Computed values

formula	system	functional	remark	result
the reaction (CH3)3CNH2* → CH3C(CH2)(CH3)NH2* + H* on Mo(110) precovered with 2.3 (EtCp) per nm²	1.75 nm² cell	harmonic transition-state theory on r2SCAN+rVV10//rev-vdW-DF2	the same calculation in rev-vdW-DF2 missed its lab check on clean surfaces' barriers; may be too fast, as any rise to the separated fragments isn't counted	log₁₀ of the forward rate constant k$_f$ (s⁻¹) at 200 °C 5.8; log₁₀ of the forward rate constant k$_f$ (s⁻¹) at 300 °C 6.9; log₁₀ of the forward rate constant k$_f$ (s⁻¹) at 400 °C 7.8
amorphous Ga$_2$O$_3$ (a-Ga$_2$O$_3$)	metal atom (of those within 4 Å) whose 1s level changes most at an O vacancy (charge +2)	HSE06 on r2SCAN geometries	such values missed their lab check; a learned potential made the glass; some sites aren't minima in HSE06; some sites include a lasting rearrangement of the glass	⁷¹Ga nuclear quadrupole coupling constant C_Q (mean absolute value, 39 sites with Ga in that position) 24.8 MHz; smallest magnitude of the ⁷¹Ga quadrupole coupling constant C_Q over 39 sites where the metal is Ga 9.9 MHz; absolute ⁷¹Ga C_Q (highest of 39 sites where that metal is Ga) 55.4 MHz; SD (1σ) of absolute ⁷¹Ga C_Q values (39 Ga sites) 10.8 MHz; mean magnitude of the ⁷¹Ga quadrupole coupling constant C_Q over the 24 sites bonded to 4 O 27.4 MHz; mean magnitude of the ⁷¹Ga quadrupole coupling constant C_Q over the 14 sites bonded to 5 O 20.1 MHz